Computed values

CCSD(T)//ωB97X-D3(BJ) predicts that the reaction AsH(OH)(g) + e⁻ → AsH⁻(g) + OH(g) (remark: not checked against measurements) has a thermodynamic threshold (T = 0 K) of 2.21 eV.

B2GP-PLYP-D3(BJ)//ωB97X-D3(BJ) gives the gas-phase electron-impact dissociative ionization e + InF(OH) → InF⁺ + OH + 2e (remark: not checked against measurements) a thermodynamic threshold (T = 0 K) of 11.49 eV.

PBE0-D3(BJ)//ωB97X-D3(BJ) predicts that dissociative electron attachment to gas-phase TeO₂Br yielding O⁻ and TeOBr (remark: not checked against measurements) has a thermodynamic threshold (T = 0 K) of 1.00 eV.

r2SCAN-D4//ωB97X-D3(BJ) gives F atom elimination from SnFI upon gas-phase electron capture to leave the SnI⁻ anion (remark: not checked against measurements) a thermodynamic threshold (T = 0 K) of 3.40 eV.

CCSD(T)//ωB97X-D3(BJ) gives the gas-phase dissociative ionization e⁻ + Mo(CO)2(NH3) → Mo(CO)2⁺ + NH3 + 2 e⁻ (remark: not checked against measurements; some of this molecule's thresholds have a large triples correction; a ground state's spin is unsure) a thermodynamic threshold (T = 0 K) of 8.19 eV.

ωB97M-V//ωB97X-D3(BJ) predicts that the gas-phase electron-impact dissociative ionization CH₃CF₃ + e⁻ → CF₃CH₂⁺ (rearranged) + H + 2e⁻ (parent molecule: 1,1,1-trifluoroethane) has a thermodynamic threshold (T = 0 K) of 13.36 eV.

B2GP-PLYP-D3(BJ)//ωB97X-D3(BJ) gives dissociative electron attachment to gas-phase SiCl₂ yielding Cl⁻ and SiCl (remark: not checked against measurements) a thermodynamic threshold (T = 0 K) of 0.87 eV.

r2SCAN-D4//ωB97X-D3(BJ) gives dissociative ionization of gaseous RhF₂(NH₂) by electron impact to give RhF₂ + NH₂⁺ + 2 e⁻ (remark: not checked against measurements; a ground state's spin is unsure) a thermodynamic threshold (T = 0 K) of 13.28 eV.

B2GP-PLYP-D3(BJ)//ωB97X-D3(BJ) gives electron-attachment-induced fragmentation of gaseous Li(OH) into OH⁻ and a neutral lithium atom (remark: not checked against measurements) a thermodynamic threshold (T = 0 K) of 2.59 eV.

PBE0-D3(BJ)//ωB97X-D3(BJ) predicts that the gas-phase ion-pair formation e⁻ + MnF3 → MnF2⁺ + F⁻ + e⁻ (remark: not checked against measurements) has a thermodynamic threshold (T = 0 K) of 10.95 eV.

r2SCAN-D4//ωB97X-D3(BJ) predicts that dissociative electron attachment to gas-phase IrCl(PF₃)₂ yielding Cl⁻ and Ir(PF₃)₂ (remark: not checked against measurements) has a thermodynamic threshold (T = 0 K) of 1.02 eV.

ωB97M-V//ωB97X-D3(BJ) predicts that the gas-phase dissociative ionization e⁻ + PH2(OiPr) → PH2 + OiPr⁺ (rearranged) + 2 e⁻ (remark: not checked against measurements) has a thermodynamic threshold (T = 0 K) of 8.99 eV.

B2GP-PLYP-D3(BJ)//ωB97X-D3(BJ) gives the gas-phase electron-impact dissociative ionization e + Ru(CO)₃(PF₃) → Ru(CO)₂(PF₃)⁺ + CO + 2e (remark: not checked against measurements) a thermodynamic threshold (T = 0 K) of 9.53 eV.

r2SCAN-D4//ωB97X-D3(BJ) gives the gas-phase dissociative ionization e⁻ + IrF2(OH) → IrF2 + OH⁺ + 2 e⁻ (remark: not checked against measurements) a thermodynamic threshold (T = 0 K) of 16.07 eV.

CCSD(T)//ωB97X-D3(BJ) predicts that the GeClI₂⁺ + Cl + 2e⁻ channel in electron ionization of gaseous GeCl₂I₂ (remark: not checked against measurements) has a thermodynamic threshold (T = 0 K) of 11.39 eV.

r2SCAN-D4//ωB97X-D3(BJ) gives the gas-phase dissociative ionization e⁻ + FeH(CO)4 → FeH(CO)3 + CO⁺ + 2 e⁻ (remark: not checked against measurements) a thermodynamic threshold (T = 0 K) of 15.50 eV.

CCSD(T)//ωB97X-D3(BJ) predicts that the gas-phase dissociative ionization e⁻ + iBu → C3H6 + CH3⁺ + 2 e⁻ (parent molecule: isobutyl radical) (remark: not checked against measurements) has a thermodynamic threshold (T = 0 K) of 10.70 eV.

B2GP-PLYP-D3(BJ)//ωB97X-D3(BJ) predicts that the gas-phase ion-pair formation e⁻ + Ir(acac)(C2H4) → Ir(acac)⁻ + C2H4⁺ + e⁻ (acac: acetylacetonato) (remark: not checked against measurements; a ground state's spin is unsure) has a thermodynamic threshold (T = 0 K) of 12.22 eV.

PBE0-D3(BJ)//ωB97X-D3(BJ) gives the gas-phase dissociative ionization e⁻ + MoCl4(OtBu) → MoCl4⁺ + OtBu + 2 e⁻ (remark: not checked against measurements) a thermodynamic threshold (T = 0 K) of 11.20 eV.

ωB97M-V//ωB97X-D3(BJ) gives the gas-phase dissociative ionization e⁻ + MoCp2(OH)2 → MoCp2(OH)⁺ + OH + 2 e⁻ (remark: not checked against measurements) a thermodynamic threshold (T = 0 K) of 8.49 eV.

CCSD(T)//ωB97X-D3(BJ) gives the gas-phase ion-pair formation e⁻ + AlH3(NMe3) → AlH3⁻ + NMe3⁺ + e⁻ (remark: not checked against measurements) a thermodynamic threshold (T = 0 K) of 8.86 eV.

ωB97M-V//ωB97X-D3(BJ) predicts that the gas-phase dissociative electron attachment e⁻ + GaMe2Et → GaMe2⁻ + C2H5 (remark: not checked against measurements) has a thermodynamic threshold (T = 0 K) of 2.03 eV.

r2SCAN-D4//ωB97X-D3(BJ) predicts that the gas-phase dissociative ionization e⁻ + Ru(Me-amd)2(CO) → Ru(Me-amd)2 + CO⁺ + 2 e⁻ (Me-amd: N,N'-dimethylacetamidinato) (remark: not checked against measurements) has a thermodynamic threshold (T = 0 K) of 15.97 eV.

ωB97M-V//ωB97X-D3(BJ) predicts that the gas-phase dissociative ionization e⁻ + NEt → H2CN⁺ (rearranged) + CH3 + 2 e⁻ (parent molecule: ethylnitrene) (remark: not checked against measurements) has a thermodynamic threshold (T = 0 K) of 8.36 eV.